Computed values

Within DFT-PBEsol, the (11-20) surface of trigonal RbCoBiCl6 (P312, #149) (10.0 Å film) is found to have a specific surface energy of 0.15 J m-2.
Within DFT (r2SCAN), the (001) surface of cubic Ba2P (Fd-3m, #227) (9.8 Å film) is found to have a specific surface energy of 0.32 J m-2.
The (11-20) surface of rhombohedral SrNiCuSi (R3m, #160) (10.1 Å film) was studied in optPBE-vdW (remark: doubtful: it includes the strain energy of another functional's geometry), where its specific surface energy equals 1.15 J m-2.
The (10-10) surface of TiCu3Al2 (P63/mmc) (3.5 Å film) was studied in DFT (r2SCAN), where its specific surface energy equals 1.92 J m-2.
The (110) surface of Cs2LiFeCl6 (Fm-3m) (7.1 Å film) was studied in r2SCAN+rVV10 (remark: not the ground state; doubtful: it includes the strain energy of another functional's geometry), where its specific surface energy equals 0.28 J m-2.
The (110) surface of cubic K2NiF6 (Fm-3m, #225) (11.4 Å film) was studied in DFT (r2SCAN), where its specific surface energy equals 0.24 J m-2.
The (100) surface of MnFeAl2 (I-4m2) (3.6 Å film) was studied in DFT (r2SCAN) (remark: doubtful: it includes the strain energy of another functional's geometry), where its specific surface energy equals 2.21 J m-2.
The (110) surface of tetragonal La3Ag2Zn (P4/mmm, #123) (10.6 Å film) was studied in hybrid DFT (HSE06) (remark: doubtful: it includes the strain energy of another functional's geometry), where its specific surface energy equals 0.83 J m-2.